First-principles data

OH-terminated α-cristobalite SiO2(101) with 4.9 OH nm⁻² as single silanols, reaction O-H* + SiCl4 + pyridine → O-SiCl3* + pyridine·HCl (first ligand exchange), 1.63 nm² supercell / r²SCAN+rVV10 / new Si-O bond length in the product 1.60 Å